Computed values

Na2SrGe (space group Fm-3m); r2SCANh; energy of formation: -0.18 eV/atom
Al4Si13O32 (space group P1); r²SCAN; energy of formation: -2.99 eV/atom
Rb13Fe17O32 (space group R3); r2SCAN+U; energy of formation: -1.72 eV/atom
GeSe (germanium monoselenide) (space group P6_3mc); optB86b-vdW; energy of formation: -0.21 eV/atom; vs experiment: GeSe (Pnma): formation enthalpy = -50.3 kJ/mol (298.15 K, fluorine combustion calorimetry)